{"formula": "C4H4N8", "sg": "P21/c", "case": "at 1 GPa", "xc": "r²SCAN+D4", "effective mass of electrons [m0]": 1.51}
{"formula": "carbon diselenide", "sg": "Pnma", "xc": "r²SCAN+D3(BJ)", "effective mass of electrons [m0]": 1.27}
{"formula": "CB4Cl6O", "sg": "R3m", "xc": "rev-vdW-DF2", "remark": "doubtful: the result may have an error that comes from the set-up or the analysis", "effective mass of electrons [m0]": 2.35}
{"formula": "tetragonal perovskite strontium zirconium oxide", "xc": "HSE06", "effective mass of electrons [m0]": 0.64}
{"formula": "SnGe2SiS8", "sg": "P-4", "xc": "GGA-PBEsol", "effective mass of electrons [m0]": 0.58}
{"formula": "AlGa3O6", "sg": "R3", "xc": "LDA", "effective mass of electrons [m0]": 0.28}
{"formula": "AISe", "sg": "P42/m", "case": "+1% uniaxial strain along [100]", "xc": "vdW-DF2", "effective mass of electrons [m0]": 0.40}
{"formula": "scheelite-type CaMoO4", "sg": "I41/a", "xc": "GGA-PBEsol", "effective mass of electrons [m0]": 2.67}
{"formula": "dimagnesium silicate", "sg": "C2/m", "xc": "r²SCAN", "effective mass of electrons [m0]": 0.38}
{"formula": "K2Cu3Br5", "sg": "C2/m", "xc": "WC", "effective mass of electrons [m0]": 0.29}
{"formula": "BeCuGaSe3", "sg": "Cc", "case": "+1% biaxial strain in the (001) plane", "xc": "GLLB-SC", "effective mass of electrons [m0]": 0.16}
{"formula": "layered hexagonal MgMoN2", "xc": "GGA-PBEsol", "effective mass of electrons [m0]": 0.60}
{"formula": "Ag3LaGa2O6", "sg": "C2/m", "case": "+2% uniaxial strain along [100]", "xc": "MGGAC", "effective mass of electrons [m0]": 0.42}
{"formula": "CAuClSe", "sg": "Cmcm", "xc": "rVV10", "remark": "doubtful", "effective mass of electrons [m0]": 0.87}
{"formula": "C4O6", "sg": "P21/c", "xc": "LMBJ", "remark": "doubtful", "effective mass of electrons [m0]": 5.74}
{"formula": "Ge2SeTe", "sg": "Pmn21", "xc": "r²SCAN+rVV10", "effective mass of electrons [m0]": 0.31}